First-principles data

GFN1-xTB (tight binding) predicts that ordered Sn0.5Ge0.5 (P3m1, No. 156) (-0.75% biaxial strain in the (11-20) plane) (remark: without LO-TO splitting) has a top optical phonon of 265 cm-1.
PET-MAD-S 1.6 (machine-learned potential) gives LiCd2AlSe4 (I-42m, No. 121) a bulk modulus of 43 GPa.
HSE06+D3(BJ) predicts that PtNO2F6 (Cmmm) (at 1.5 GPa) (remark: doubtful) has a theoretical band gap of 1.4 eV.
HSE06 predicts that Ta4TiN5 (P-6m2, No. 187) has a density of states within about 0.2 eV of the Fermi level of 0.200 states/eV per atom.